First-principles data

Compound	Space group	Method	Remark	Result	expt.
RhBaGe2	Cmcm	r2SCAN meta-GGA	-	interband ε2 (0.5 eV) 34; interband ε2 (0.75 eV) 44; interband ε2 (1 eV) 36; interband ε2 (1.25 eV) 21; interband ε2 (1.5 eV) 15; interband ε2 (2 eV) 11	-
Mo3TlRb2F12	C2/m	r2SCAN+U	-	other spins edge below the valence band top 0.21 eV; other spins edge above the conduction band bottom 0.01 eV	-
Co4As3P	Pm	r2SCAN meta-GGA	-	states at the Fermi level 0.33 per eV per atom	-
Sr3Ge2P4	P2_1/c	r2SCAN+rVV10	-	mean electron mass 0.71 m_e	-
Fr2Se2O5	Cm	r2SCAN+rVV10	-	mean electron mass 2.50 m_e	-
Rb4KF5	I4/m	r2SCAN meta-GGA	-	energy above hull 5 meV/atom; cohesive energy 3.70 eV/atom; density 3.65 g/cm³	-
SnAuCsSe3	C2/m	r2SCAN+rVV10	-	electrons per atom (filled shells, Cs 5p) 6.0; band centre from the valence band top (filled shells, Cs 5p) -8.09 eV; electrons per atom (filled shells, Au 5d) 9.6; band centre from the valence band top (filled shells, Au 5d) -2.96 eV; electrons per atom (filled shells, Sn 5s) 1.3; band centre from the valence band top (filled shells, Sn 5s) -7.87 eV	-
Al4Zn3PtSr2	P-4m2	r2SCAN meta-GGA	-	electrons per atom (filled shells, Pt 5d) 9.2; band centre from the Fermi level (filled shells, Pt 5d) -3.59 eV; electrons per atom (filled shells, Zn 3d) 9.9; band centre from the Fermi level (filled shells, Zn 3d) -7.56 eV; electrons per atom (filled shells, Al 3p) 2.8; band centre from the Fermi level (filled shells, Al 3p) -2.62 eV	-
C17H16N4	Pc	r2SCAN+rVV10	-	shear modulus 5.6 GPa; Young's modulus 14.4 GPa; Poisson ratio 0.30; density 1.34 g/cm³; hydrostatic bulk modulus 11.7 GPa; universal anisotropy index 1.2	-
MoSc3Na4O8	R-3m	r2SCAN+U	-	mean electron mass 1.60 m_e	-
RhMnNi2O6	R3	r2SCAN+U	-	net moment 0.6 μB/atom	-
Sc2BaP2	P-3m1	r2SCAN+rVV10	-	resistivity times mean free path along worst axis 49.3 ×10⁻¹⁶ Ω m²	-
RuUSb2	P4/nmm	r2SCAN meta-GGA	-	net moment 0.0 μB/atom	-
Zr4Ir	I4/m	r2SCAN meta-GGA	-	absorption of a small sphere in water (400 to 700 nm) 14 μm²/μm³; absorption of a small sphere in water (700 to 1350 nm) 4.2 μm²/μm³	-
In3PtIr2Mg3	P-62m	r2SCAN meta-GGA	-	mean Bader basin volume (Mg) 5.7 Å³; mean Bader basin volume (Ir) 26.5 Å³; mean Bader basin volume (Pt) 30.4 Å³; mean Bader basin volume (In) 19.5 Å³	-
KSr2TiCl8	P2/m	r2SCAN+U+rVV10	-	electron mass (at 15° from the normal to the bc plane) 13 m_e; electron mass (at 15° from c) 17 m_e; electron mass (along b) 32 m_e	-
Pd4Cu3Zn	I4/mmm	r2SCAN meta-GGA	-	mean Bader charge (Pd) -0.31 e; mean Bader charge (Cu) 0.24 e; mean Bader charge (Zn) 0.53 e	-
AgCu3	P2_1/m	r2SCAN meta-GGA	-	interband ε2 (3 eV) 6.0; interband ε2 (5 eV) 4.6	-
Sr2AuZn3	Fmmm	r2SCAN meta-GGA	metallic, and in good metals electrons carry most of the heat	bulk over shear modulus 2.76; longitudinal sound speed 3.23 km/s; transverse sound speed 1.60 km/s; mean sound speed 1.79 km/s; Debye temperature 182 K; minimum lattice thermal conductivity 0.42 W/(m K)	-
Ga3CuLa2	Pmm2	r2SCAN meta-GGA	-	resistivity times mean free path along worst axis 25.8 ×10⁻¹⁶ Ω m²	-
AuNb3C2	P6_3/mmc	r2SCAN meta-GGA	metallic, and in good metals electrons carry most of the heat	bulk over shear modulus 2.41; longitudinal sound speed 5.92 km/s; transverse sound speed 3.06 km/s; mean sound speed 3.42 km/s; Debye temperature 425 K; minimum lattice thermal conductivity 1.2 W/(m K)	-
AgPtCa2	P2_1/m	r2SCAN meta-GGA	-	mean Bader basin volume (Ca) 14.7 Å³; mean Bader basin volume (Pt) 36.5 Å³; mean Bader basin volume (Ag) 31.6 Å³	-
ZnCdS2	P-4m2	r2SCAN meta-GGA	-	gap slope with pressure 44.0 meV/GPa; computed gap slope with log volume -3.02 eV; computed least direct gap slope with log volume -3.02 eV; hydrostatic bulk modulus 68.7 GPa	Cd0.5Zn0.5S (alloy): pressure slope of the gap 53 meV/GPa
Al4Pd5Zr	P4/mmm	r2SCAN meta-GGA	-	field gradient Vzz (Zr) -6.08 ×10²¹ V/m²; field gradient's asymmetry (Zr) 0.00; quadrupole coupling size (Zr) 25.9 MHz; highest NQR line (Zr) 7.77 MHz	-